At the r2SCAN meta-GGA level, interstitial O in amorphous In-Ga-Zn oxide (In:Ga:Zn = 1:4:1) (charge -1, with O bonded to Ga at 1.94 Å, Zn at 2.06 Å, Zn at 2.23 Å) (remark: a learned potential made the glass) shows a Bader charge of that O of -0.86 e.